DFT results

| formula | system | method | remark | E(0/-1) − EV, with EV of amorphous In2O3 [eV] |
|---|---|---|---|---|
| Al on In's site with added F near the interface of amorphous HfO2 on amorphous In2O3 | 6.7 Å into the amorphous In2O3 from interface 1 | HISS | one site in one model; a metastable level in HSE06; includes a wider rearrangement of the stack; the same calculation in HSE06 missed its lab check | 1.67 |